DFT results

- K<sub>2</sub>PbO<sub>2</sub> (P-1), neutral O vacancy, under oxygen-rich conditions: DFT (r2SCAN) energy of formation 3.50 eV
- Sr<sub>11</sub>CaSi<sub>4</sub>Se<sub>10</sub> (P2<sub>1</sub>/m): DFT (r2SCAN) magnetization M 0.00 Bohr magnetons per atom